{"compound": "Mg₂VO₃", "space_group": "Imm2, No. 44", "method": "r2SCAN", "cell volume per atom [Å^3/atom]": 9.5}
{"compound": "Gd₂IrAu₃Ga₄", "space_group": "P4̄m2, No. 115", "method": "r2SCAN", "bulk modulus B [GPa]": 118}
{"compound": "iron(II,III) sulfide (Fe₃S₄)", "space_group": "C2/m, No. 12", "method": "r2SCAN", "formation energy [eV per atom]": -0.45}
{"compound": "perovskite CdVO₃", "method": "r2SCAN", "remark": "the magnetic order is undecided", "magnetization M [μB per atom]": 0.20}
{"compound": "CaPt3S4", "space_group": "Pm-3n", "method": "r2SCAN", "calculated bandgap energy [eV]": 0.00}
{"compound": "KCo₂Te₂", "space_group": "Cmmm, No. 65", "system": "double counting: fixed, kelvin: 600", "method": "PBEsol+DMFT at 600 K with a fixed double counting, paramagnetic", "DMFT mass enhancement": 3.2, "γ_DMFT per f.u. [mJ/(mol K²)]": 76.3, "largest PM-state long-lived site magnetic moment along one axis calculated with DMFT [Bohr magnetons]": 1.3, "maximum DMFT instantaneous local moment √⟨m_z²⟩ [Bohr magnetons]": 1.78}
{"compound": "(H₃O)GeF₅", "space_group": "P2₁, No. 4", "method": "r2SCAN", "crystal density [g/cm³]": 2.80, "E_hull (compound itself excluded from the hull) [meV/atom]": -32, "cohesive energy [eV per atom]": 3.79}
{"compound": "NdMg₃", "space_group": "Pm3̄m, No. 221", "method": "PBE", "remark": "4f moments left out", "magnetization M [μB per atom]": 0.00}
{"compound": "NaGaTe2", "space_group": "I4/mcm", "method": "HSEsol", "cell volume per atom [Å^3/atom]": 27.8}
{"compound": "Ti4Co7Ge6", "space_group": "Im-3m", "method": "r2SCAN", "crystal density [g/cm³]": 7.90, "cohesive energy [eV per atom]": 4.84}
{"compound": "Cu2OCl2", "space_group": "Fddd", "method": "r2SCAN+rVV10", "crystal density [g/cm³]": 4.18, "E_hull (compound itself excluded from the hull) [meV/atom]": 9, "cohesive energy [eV per atom]": 3.54, "lab value": "density = 4080 kg/m³"}
{"compound": "MnNiSi", "space_group": "Pnma", "method": "r2SCAN+rVV10", "magnetization M [μB per atom]": 1.01, "lab value": "saturation moment per atom = 0.773 μB (300 K, at 20 kOe)"}